{"compound": "CH3OH* dissociation to CH2OH* + H* on CH2CHCHCH2/Ru(0001) with 2.0 CH2CHCHCH2 species/nm²", "system": "1.02 nm² cell", "method": "harmonic transition-state theory on RPBE//rev-vdW-DF2", "remark": "the reactant is unbound in this method, so this means little", "base-10 logarithm of the forward reaction rate constant in s⁻¹ at 200 °C": 4.2, "base-10 logarithm of the forward reaction rate constant in s⁻¹ at 300 °C": 5.6, "base-10 logarithm of the forward reaction rate constant in s⁻¹ at 400 °C": 6.6}
{"compound": "elementary step *HCN → *CH + *N on tetragonal-phase MoSi2(110) with mixed Mo/Si termination", "method": "harmonic transition-state theory on rev-vdW-DF2", "remark": "this method missed its lab check on barriers", "base-10 logarithm of the forward reaction rate constant in s⁻¹ at 200 °C": -0.2, "base-10 logarithm of the forward reaction rate constant in s⁻¹ at 300 °C": 2.2, "base-10 logarithm of the forward reaction rate constant in s⁻¹ at 400 °C": 4.0, "log10(k_rev/s⁻¹) at 300 °C, per site at unit coverages": -9.0, "log10 of the reactive uptake coefficient per gas-surface collision at T = 300 °C": 0.0}
{"compound": "reaction Ir(C2H4)2(Cp)* → Ir(C2H4)(Cp)* + C2H4* on Ir(211) precovered with 7.7 O per nm²", "system": "1.82 nm² cell", "method": "harmonic transition-state theory on r²SCAN+rVV10//rev-vdW-DF2", "remark": "the same calculation in rev-vdW-DF2 missed its lab check on clean surfaces' barriers; may be too fast, as any rise to the separated fragments isn't counted", "base-10 logarithm of the forward reaction rate constant in s⁻¹ at 200 °C": 4.3, "base-10 logarithm of the forward reaction rate constant in s⁻¹ at 300 °C": 5.9, "base-10 logarithm of the forward reaction rate constant in s⁻¹ at 400 °C": 7.1, "log10 of the reactive sticking coefficient at 300 °C, neglecting site blocking by the layer": 0.0}
{"compound": "dissociation of adsorbed ZrF into adsorbed Zr and F on Si-terminated ZrSi2(021), lattice axes ordered c < a < b", "method": "harmonic transition-state theory on RPBE//rev-vdW-DF2", "base-10 logarithm of the forward reaction rate constant in s⁻¹ at 200 °C": -6.7, "base-10 logarithm of the forward reaction rate constant in s⁻¹ at 300 °C": -3.4, "base-10 logarithm of the forward reaction rate constant in s⁻¹ at 400 °C": -1.1, "log10(k_rev/s⁻¹) at 300 °C, per site at unit coverages": 6.7}